tetragonal sodium tetrafluoroaurate(III) (NaAuF4) in P4/mbm / GGA-PBEsol / D_calc: 5.72 g/cm3; vs experimental value: NaAuF4 (KBrF4 type, I4/mcm): density = 5.88 g/cm³ (powder, X-ray density)
orthorhombic LiBaBr3 in Ama2 / r2SCAN+rVV10 / D_calc: 4.43 g/cm3 / energy relative to the most stable decomposition products: 21 meV per atom / cohesive energy per atom: 3.87 eV per atom